Simulation summary

With r2SCAN+rVV10, we obtain for amorphous As<sub>48</sub>Se<sub>52</sub> (remark: a learned potential made the glass) an electronic dielectric constant of 9.04 and a static dielectric constant of 12.4.
Calculations on amorphous Hf56Sc44 oxide with r2SCAN+rVV10 (remark: a learned potential made the glass) yield an electronic dielectric constant of 4.37 and a static dielectric constant of 19.9.
Calculations on amorphous Zr37La31Al25Nb7 oxide with r2SCAN+rVV10 (remark: a learned potential made the glass) yield an electronic dielectric constant of 4.10 and a static dielectric constant of 20.2.
With r2SCAN+rVV10, we obtain for amorphous Sb<sub>59</sub>Te<sub>23</sub>Se<sub>18</sub> (remark: a learned potential made the glass) an electronic dielectric constant of 23.1 and a static dielectric constant of 54.7.
With r2SCAN+rVV10, we obtain for amorphous (ZnO)<sub>0.486</sub>(SnO<sub>2</sub>)<sub>0.358</sub>(Ga<sub>2</sub>O<sub>3</sub>)<sub>0.127</sub>(In<sub>2</sub>O<sub>3</sub>)<sub>0.029</sub> (remark: a learned potential made the glass) an electronic dielectric constant of 4.18 and a static dielectric constant of 14.8.
Calculations on amorphous Ge<sub>30</sub>Sb<sub>15</sub>Te<sub>18</sub>Se<sub>37</sub> with r2SCAN+rVV10 (remark: a learned potential made the glass) yield an electronic dielectric constant of 13.1 and a static dielectric constant of 27.4.
With r2SCAN+rVV10, we obtain for amorphous Hf<sub>0.62</sub>Si<sub>0.38</sub>O<sub>1.063</sub>N<sub>0.624</sub> (remark: a learned potential made the glass) an electronic dielectric constant of 4.44 and a static dielectric constant of 16.0.
Calculations on amorphous Zn56Si30Sn14 oxide with r2SCAN+rVV10 (remark: a learned potential made the glass) yield an electronic dielectric constant of 3.31 and a static dielectric constant of 9.87.
With r2SCAN+rVV10, we obtain for amorphous Al<sub>0.58</sub>Hf<sub>0.27</sub>Si<sub>0.15</sub>O<sub>0.684</sub>N<sub>0.684</sub> (remark: a learned potential made the glass) an electronic dielectric constant of 4.18 and a static dielectric constant of 13.6.
With r2SCAN+rVV10, we obtain for amorphous Si<sub>0.33</sub>Al<sub>0.28</sub>Mg<sub>0.23</sub>B<sub>0.16</sub>O<sub>0.665</sub>N<sub>0.59</sub> (remark: a learned potential made the glass) an electronic dielectric constant of 3.29 and a static dielectric constant of 8.41.
Calculations on amorphous 70TeO<sub>2</sub>-30B<sub>2</sub>O<sub>3</sub> (mol%) with r2SCAN+rVV10 (remark: a learned potential made the glass) yield an electronic dielectric constant of 3.75 and a static dielectric constant of 14.6.
Calculations on amorphous (SiO<sub>2</sub>)<sub>0.565</sub>(SrO)<sub>0.305</sub>(Al<sub>2</sub>O<sub>3</sub>)<sub>0.13</sub> with r2SCAN+rVV10 (remark: a learned potential made the glass) yield an electronic dielectric constant of 2.54 and a static dielectric constant of 7.53.